IrRuZrSc(110) [F4̄3m] (9.1-Å-thick slab) was studied in DFT-HSE06, where its work function equals 4.2 eV.
Zn₂IrTi(110) [F4̄3m] (10.8-Å-thick slab) was studied in DFT-HSE06 (remark: doubtful: the cell's symmetry or starting geometry may have kept it from a lower structure), where its work function equals 4.4 eV.
Ni₂CoMo(100) [I4/mmm] (8.7-Å-thick slab) was studied in DFT-HSE06, where its work function equals 4.6 eV.
SnGe(0001) [P6₃/mmc] (H-passivated thin film, t = 14.1 Å) was studied in r2SCAN+SOC, where its work function equals 4.4 eV.
Within AM05, Pt₃W(001) [Pmmn] (9.7-Å-thick slab) is found to have a work function of 5.2 eV.
The (110) surface of Ta2CN [Cmc21] (4.1 Å film) was studied in DFT-HSE06, where its work function equals 2.9 eV.
Within r2SCAN+SOC, In₂MgSr₃(110) [P4/mmm] (5.7-Å-thick slab) is found to have a work function of 2.6 eV.
SnInCu₆(112̄0) [P6̄m2] (10.9-Å-thick slab) was studied in DFT-PBEsol, where its work function equals 4.3 eV.
Within DFT-r2SCAN, a (001)-oriented film of BiZnTi (~14 Å slab cut parallel to the {001} planes of the tetragonal parent structure) is found to have a work function of 4.2 eV.
Within vdW-DF2, the (110) surface of Ba2CaRuO6 [Fm-3m] (11.7 Å film) (remark: not the ground state) is found to have a work function of 4.1 eV.
Within DFT-PBEsol, a (11-20) film of SrSn2Ge2 (about 10 Å thick (on the ordered crystal's own axes), with Al for the outermost Sn) is found to have a work function of 3.4 eV.
Within v2-sregTM, Ag₃Zr₂(110) [I4/mmm] (7.1-Å-thick slab) is found to have a work function of 4.1 eV.
The (001) surface of Ag3In2Sn2 [C2/m] (9.6 Å film) was studied in DFT-HSE06, where its work function equals 4.3 eV.
Within DFT-r2SCAN, Pt₃Rh(101̄0) [R3̄m] (7.9-Å-thick slab) is found to have a work function of 5.4 eV.
Within DFT-r2SCAN, the (100) surface of BaMgGa3 [I-4m2] (6.8 Å film) is found to have a work function of 3.6 eV.
PtIr(101̄1) [R3̄m] (4.7-Å-thick slab) was studied in DFT-PBEsol, where its work function equals 5.6 eV.
Within DFT-r2SCAN, a (0001)-oriented film of hafnium disilicide (≈11 Å thick, Hf → Zr substitution at the outermost Hf sites) is found to have a work function of 3.4 eV.
Cu₂Pt₃(101̄0) [P3̄m1] (7.0-Å-thick slab) was studied in r2SCAN+SOC, where its work function equals 5.1 eV.
Within DFT-HSE06, a (110)-oriented film of CuAgLa₂ (≈8 Å thick, Ag → Mg substitution at the outermost Ag sites) is found to have a work function of 3.2 eV.
Within r2SCAN+D4, ZnAg₆Au₅(001) [Immm] (6.0-Å-thick slab) is found to have a work function of 4.6 eV.
Ti₂CoS₄(001) [C2/m] (15.3-Å-thick slab) was studied in r2SCAN+rVV10, where its work function equals 5.1 eV.
Within DFT-HSE06, BiSn₃Te₄(101̄0) [R3̄m] (5.3-Å-thick slab) is found to have a work function of 3.8 eV.
Within DFT-PBEsol, PtNb₂(101) [I4/mcm] (12.0-Å-thick slab) (remark: doubtful: this method may have relaxed the cell to another structure than the given one) is found to have a work function of 4.4 eV.
Within DFT-HSE06, a (100)-oriented film of PbAu₂Y₂ (≈8 Å thick, Au → Ag substitution at the outermost Au sites) is found to have a work function of 3.4 eV.